α-aluminum(III) oxide (R-3c), Mg_Al-Ge_Al associate, in its lowest form at each charge by HSE06 (remark: not checked against measurements) → ΔE^f (q = 0, hydrostatic, ΔV/V0 = -1.5%) 128 meV, ΔE^f (q = 0, hydrostatic, ΔV/V0 = +1.5%) -126 meV, formation enthalpy change of the defect in charge state 0 with -2% equibiaxial strain in the (001) plane 290 meV, formation enthalpy change of the defect in charge state 0 with +2% equibiaxial strain in the (001) plane -288 meV, formation enthalpy change of the defect in charge state 0 with uniaxial loading along [100] to -1% strain, preferred orientation 50 meV, formation enthalpy change of the defect in charge state 0 with uniaxial loading along [100] to +1% strain, preferred orientation -51 meV
bulk solid PdCl2 (Pnnm), etch reaction PdCl2(s) + 2 H(Me2amd)(g) → Pd(Me2amd)2(g) + 2 HCl(g) (Me2amd = N,N'-dimethylacetamidinate) by r²SCAN+rVV10 → ΔE_rxn per atom removed (overall reaction) 2.15 eV
alpha-quartz SiO2 (P3221), Sn on Si's site next to Zr on Si's site, charge +1, spin 1/2, about C1 symmetry, nucleus: Zr with 6 O at 1.89 to 2.74 Å, part of the defect, 2.33 Å from the atom with the most spin by HSE06 (remark: the isotropic part is numerically unsure by about 3 MHz; the isotropic part lacks core polarization) → smallest-magnitude principal value of the ⁹¹Zr hyperfine tensor 11.9 MHz, A(⁹¹Zr) principal value (middle in magnitude) 12.1 MHz, zirconium-91 principal hyperfine coupling (largest in magnitude) 12.6 MHz
Ti-for-Sc substitution at the Σ3 (112)[1-10] STGB of L1₂-ordered Al3Sc, 0.61 solute atoms per nm² by PBEsol (remark: not checked against measurements) → segregation energy at the most favourable site relative to the corresponding bulk Al3Sc site, negative if bound -0.44 eV
clean Ge(001)-2×1, reaction In (adatom) + Ge (top layer) → In (top layer) + Ge (adatom) (an adatom's exchange into the top layer), 2.56 nm² cell by r²SCAN+rVV10 (remark: not checked against measurements) → reaction energy 0.35 eV
elementary step CH2CH(CH2)O* + * → CH2CHCH2* + O* on Ir(100) by rev-vdW-DF2 (remark: this method missed its lab check) → forward barrier Ea,fwd, referenced to the adsorbed reactant 0.63 eV
oxidative addition reaction IrCl(CO)3 + CH3CH2I → Ir(C2H5)ClI(CO)3 in the gas phase by PBE0-D3(BJ)//ωB97X-D3(BJ) (remark: the same calculation in ωB97M-V missed its lab check on activation energies; backside and radical paths weren't searched) → singlet TS enthalpy relative to isolated reactants (T = 298 K) 131.7 kJ/mol
pristine Rh(111), band of the C-C stretch of CH bonded to two C and Rh (mixed with the skeletal bend at Rh bonded to two C and 9 Rh; the 2nd highest in wavenumber of 3 such; one mode per cell) at the reacting site after the step RuCp2 → Ru(C5H5)* + C5H5*, 1.0 nm² cell by r²SCAN+rVV10 (remark: such values missed their lab check in r2SCAN+rVV10; the product may have lower forms) → ν̃_harm 990 1/cm, ω_harm (D in place of H) 954 1/cm
initially bare CoSi2(111), ending in a Si-Co-Si trilayer, after adsorbing 8.2 O per nm², removal of one surface atom as CoO(g), 1.10 nm² cell by r²SCAN+rVV10 (remark: not checked against measurements; a rebuilt layer, which a real surface needn't reach; an upper bound) → energy cost of removal at the easiest site found, with any ligands abstracted from the surface 8.07 eV
bare Ta(110) surface, surface Ta atom (bonded to 10 Ta, and to Al of the adsorbate; level with the adsorbate-free surface's top heavy atom) beside reacted AlMe3 (split into C2H5Al (on Ta), H (on Ta) and CH3 (on Ta)), coverage 0.81 per nm² by r²SCAN ΔSCF on r²SCAN+rVV10 geometries (remark: its lab check passed, but had no case like this; other products may be lower) → EB(Ta 4f7/2) (EF = 0, calibrated to one experimental line) 21.67 eV, ΔEB(Ta 4f7/2) relative to the substrate line 0.11 eV, initial-state part of BE(Ta 4f7/2) − BE(substrate Ta 4f7/2) 0.15 eV, core-hole screening contribution to the Ta 4f7/2 BE shift relative to the substrate signal -0.04 eV
amorphous mixed oxide of indium, gallium and zinc in the atomic proportions 3:2:1, In atom (neighbours O at 2.05, 2.16, 2.19, 2.21, 2.36 and 2.60 Å; nearest metal Zn at 3.18 Å; 4.51 Å from the defect) at an O vacancy with one H 3.1 Å away (charge 0; as H on metal; the missing O was bonded to 2 In and 2 Ga; the metals nearest to the vacant site are Zn at 2.2 Å, In at 2.2 Å, In at 2.3 Å, In at 2.5 Å and Ga at 3.6 Å) by r²SCAN (remark: a learned potential made the glass; it may ionize in a larger cell; this form is never the stable one in HSE06) → s-like net spin within the atom's PAW radius 0.011 electrons, p component of the local spin magnetization in the PAW sphere 0.002 electrons, d-projected spin population within the atomic PAW sphere 0.000 electrons
interstitial H in amorphous In-Ti oxide (In:Ti = 5:1), charge -1, with H bonded to Ti at 1.89 Å, Ti at 2.00 Å, and 2.34 Å from the nearest O by r²SCAN (remark: a learned potential made the glass; this method's wavenumbers just missed their lab check) → highest harmonic wavenumber of H 1330 1/cm, H Bader charge -0.55 e
amorphous Ga-Zn-O with Ga:Zn = 5:1, Ga atom (bonded to 5 O; 3.82 Å from the defect) at interstitial H (charge -1; as a hydroxyl; nearest metals Zn at 2.5 Å, Ga at 2.5 Å, Ga at 2.5 Å, Ga at 2.6 Å and Ga at 2.8 Å) by LAK on r²SCAN geometries (remark: such values missed their lab check; a learned potential made the glass; metals trap two of the electrons; includes a lasting rearrangement of the glass) → ⁷¹Ga quadrupolar coupling constant C_Q 11.5 MHz
In2O3 (cubic, Ia-3) with a substitutional S content of 4.8×10²⁰/cm³ (1.04% of O lattice sites), periodic array of neutral dopants, at the undoped r2SCAN lattice, no spin-orbit coupling by r²SCAN (remark: not checked against measurements) → dopant-induced VB edge shift (host-core reference) -0.007 eV, unfolded weight at the valence band edge Ev 95 %, VBM weight on S 1.5 %, ΔEC on doping (host-core aligned) 0.043 eV, Bloch spectral weight of the CB edge 99 %, sulfur character of the conduction band edge 0.6 %
amorphous In-Ga-O with In:Ga = 1:1, O atom (bonded to 3 Ga; 3.35 Å from the defect) at an O vacancy (charge +2; the missing O was bonded to 4 In; nearest metals In at 2.1 Å, In at 2.2 Å, In at 2.2 Å, In at 2.2 Å and Ga at 3.4 Å) by r²SCAN (remark: not checked against measurements; a learned potential made the glass; without the cell's charged background, about 0.2 eV higher per unit of positive charge; with the core hole its sign may differ) → initial-state O 1s core-level shift (CLS) from the mean O binding energy in the defect-free film -0.13 eV, initial-state contribution to the O 1s binding energy shift, referenced to the same atom with no defect present -0.23 eV
gaseous IF6, name: iodine hexafluoride by binary-encounter-Bethe (BEB) theory on G0W0 levels//ωB97X-D3(BJ) (remark: this method missed its lab check) → σ_max (total electron-impact ionization) 10.7 Å²
surface reaction cyclo[C(CH3)(NCH3)N(CH3)SiH](ads) → cyclo[C(CH3)(NCH3)N(CH3)Si](ads) + H(ads) on Ni(111) by harmonic transition-state theory on rev-vdW-DF2 (remark: this method missed its lab check on barriers; a bond is so stretched that an adsorbate may be little more than its pieces; no saddle was found on the path) → 300 °C reverse rate constant per site at unit coverages, log10(k/s⁻¹) 8.4
Si(110):H (1 H per topmost Si), ordered monolayer of the alkene C20H40 (Si-H* + R-CH=CH2 → Si-CH2CH2R*, R = octadecyl) by optB88-vdW on rev-vdW-DF2 geometries (remark: this kind of calculation missed its lab check) → energetically most favourable coverage on a per-molecule basis, of 3.19 and 4.79 4.79 molecules/nm²
amorphous InGaZnO4 of low density (5.24 g/cm³), H atom (neighbours Ga at 1.53 Å (which has 3 O); nearest O at 2.36 and 2.53 Å) at an O vacancy with one H 3.9 Å away (charge -1; as H on metal; the missing O was bonded to 2 In and 1 Ga; the metals nearest to the vacant site are In at 1.6 Å, In at 2.0 Å, In at 2.9 Å, In at 3.5 Å and Ga at 3.5 Å) by LAK on r²SCAN geometries (remark: such values missed their lab check, which had only other elements; a learned potential made the glass; metals trap two of the electrons, and in HSE06 such forms are almost never as stable as charge +1) → nuclear quadrupole coupling constant C_Q of ²H 0.090 MHz, quadrupolar asymmetry 0.10
indiffusion of atomic fluorine at the aluminum/cobalt-terminated CoAl(110) surface, the most weakly bound atom of an adsorbed layer of 4.4 F atoms/nm² (3 per cell), with the others left on the surface, from its most stable site on the surface to that up to 2.15 Å deep by r²SCAN+rVV10 on rescaled rev-vdW-DF2 geometries (remark: not checked against measurements; the slab may have a lower magnetic state) → effective barrier for the overall process, ZPE not included 4.92 eV
substitutional vanadium at the Mo site with an adjacent H adatom in free-standing monolayer 2H-MoTe2 by dielectric-dependent range-separated hybrid r²SCAN (remark: the same atoms are lower as another defect; its spin or shape changed in this method; a charge is only barely stable; such values missed their lab check) → (0/+) CTL above the VBM 0.12 eV, donor ionization energy (0/+) 1.78 eV, CTL (+1/0) w.r.t. vacuum -5.28 eV
monoclinic zirconium(IV) oxide, F_i-Nb_Zr associate, charge +1, spin 1/2, about C1 symmetry by PBEsol on HSE06 geometries (remark: a lower, rearranged state exists) → total spin-up minus spin-down population of the F atoms 0.10 electrons, total spin-up minus spin-down population of the Nb atoms 0.00 electrons, total spin-up minus spin-down population of the O atoms 0.91 electrons, total spin-up minus spin-down population of the Zr atoms -0.01 electrons
HCHO* dissociation to CH2* + O* on (CH3)3CN/Mo(110) with 2.9 (CH3)3CN species/nm², 1.75 nm² cell by optB88-vdW//rev-vdW-DF2 (remark: the same calculation in rev-vdW-DF2 missed its lab check on clean surfaces' barriers) → forward barrier Ea,fwd, referenced to the adsorbed reactant 0.44 eV, activation energy of the reverse reaction from the separately adsorbed products 2.19 eV
hydroxylated rutile SnO2(110) with 4.7 terminal OH and 4.7 μ-OH per nm², reaction O-H* + SnEt4 → O-SnEt3* + C2H6 (first ligand exchange), 1.29 nm² cell by r²SCAN+rVV10 (remark: other bonds change too; sensitive to the slab's thickness) → formed Sn-O bond length in the final state (FS) 2.09 Å
ligand redistribution In(C2H5)F2(g) + Zn(C2H5)2(g) → In(C2H5)2F(g) + Zn(C2H5)F(g) by PW6B95-D3(BJ)//ωB97X-D3(BJ) (remark: not checked against measurements; the saddle lies below the separated products) → singlet TS enthalpy relative to isolated reactants (T = 298 K) -52.4 kJ/mol
Sc_Si in TaSi2(10-12) (Si-terminated, top-plane site) by BEEF-vdW on rescaled rev-vdW-DF2 geometries (remark: the same calculation in rev-vdW-DF2 missed its lab check on pure metals) → substitution energy of Sc for Si relative to bulk Sc and bulk Si 0.47 eV, impurity segregation energy, E(this site) − E(same site type 4.2 Å deep) -0.90 eV
metal-insulator-metal stack (amorphous HfO2, Ti3AlC(001) electrodes), Ti atom (bonded to 1 H at 1.96 Å, 1 O at 2.04 Å, 1 C at 2.12 Å and 3 Al at 2.73 to 3.21 Å; bonded to the added H; in the electrode's outer plane) at interstitial H (0.9 Å outside the electrode's outer plane) in a stack by r²SCAN ΔSCF (remark: atoms' shifts narrowly missed their lab check; one small model of the interface; the stack's own moments are left out) → Ti 2p CLS vs. the same atom with the defect absent -0.05 eV
Cu3Al (Pmmn), freestanding 0.76-nm-diameter nanowire oriented along the [100] direction, with the a axis shorter than b, 16 atoms per repeat, as Al4Cu12, 300 K, current along the wire by RPBE on rescaled r²SCAN geometries (remark: not checked against measurements) → ballistic conductance Gb 5.22 G₀, ballistic Landauer conductance per cross-sectional area G/A 0.841 ×10¹⁵ S/m², ballistic G/A as a fraction of the bulk value 0.830, bulk-normalized conductivity (CRTA, same τ as bulk) 0.746
wurtzite GaN co-doped with Sr (25% of cation sites) and Si (25% of cation sites), stress-free, one quasi-random Ga24Sr12Si12N48 cell by r²SCAN+rVV10 (remark: this method missed its lab check) → ε∞,⊥ 5.55, high-frequency dielectric constant parallel to the c axis 5.59
hydroxylated anatase TiO2 (001) facet with 4.7 singly coordinated OH groups per nm², F atom (bonded to Xe; accepting an H bond from O) of intact adsorbed XeF2, coverage 0.78 per nm² by r²SCAN ΔSCF on r²SCAN+rVV10 geometries (remark: not checked against measurements; the real surface's full reconstruction is left out; at best metastable, as a reacted form is lower; less sure, as electrons probably drifted into a level that the hole pulls down) → F 1s binding energy shift relative to F bonded to Xe in gas-phase XeF2 -0.73 eV, F 1s core-level shift minus its initial-state part, relative to F bonded to Xe in gas-phase XeF2 -1.69 eV
(10-10)-oriented β-Si3N4 with surface concentrations of 4.5 × 10¹⁴ NH2/cm² and 4.5 × 10¹⁴ NH/cm², surface N atom (bonded to 2 H, and to O of the adsorbate; donating an H bond to N; 0.3 Å above the adsorbate-free surface's top heavy atom) beside reacted O2 (split into O (on Si) and H2NO (with NH2 from the slab, with no bond to the surface)), coverage 0.76 per nm² by PBEsol ΔSCF on r²SCAN+rVV10 geometries (remark: its lab check passed, but had no case like this; other products may be lower; less sure, as electrons probably drifted into a level that the hole pulls down) → N 1s BE (vs. E_vac of the adsorbate-free surface, one-point calibration to experiment) 405.33 eV, ΔEB(N 1s) relative to the substrate line 3.85 eV
zinc-blende carborundum, H_i-B_C associate, 3C polytype, charge +1, spin 1/2, about C2v symmetry, nucleus: C with 4 Si at 1.88 to 1.89 Å, 6.16 Å from the atom with the most spin, mean of 2 alike by HSE06 (remark: probably depends on the cell's size) → isotropic ¹³C hyperfine coupling constant 2.67 MHz, axial component b of the carbon-13 hyperfine tensor (A∥ = a + 2b) 2.52 MHz, atomic spin population (Voronoi partitioning) 0.022 electrons, spin-up minus spin-down s occupation in the atom's PAW sphere 0.001 electrons, integrated p spin density inside the atomic PAW sphere 0.014 electrons